[r2SCAN] C6Si5Sn (Cm), (001) biaxial strain, ε = -1.2%: hole mass (harmonic mean over directions) = 0.743 m_e, energy relative to the unstrained cell = 5.000 meV/atom, mean in-plane stress, positive in tension = -5.966 GPa
[rSCAN] MoSe4W, 2D form, both in-plane lattice constants changed by +1%: hole mass (harmonic mean over directions) = 0.497 m_e, energy relative to the unstrained cell = 2.615 meV/atom, mean in-plane stress, positive in tension = 1.444 N/m